Simulation summary

MFM capacitor of tetragonal (P4mm) PbZr$_{0.5}$Ti$_{0.5}$O$_{3}$ (001) with its Co-terminated CoAl(001) top and bottom electrodes shorted, 16 cation planes thick, ending in (Zr,Ti)O2 below and PbO above, ordered alloy, CsCl-type CoAl strained to fit the film, abrupt single-domain model, polarized toward the top interface, planes counted from the interface that the polarization points away from by r²SCAN+rVV10 (remark: not checked against measurements) => mean cation Bader charge in cation plane 13 2.46 e, mean cation Bader charge in cation plane 14 1.40 e, mean cation Bader charge in cation plane 15 2.45 e, mean cation Bader charge in cation plane 16 0.83 e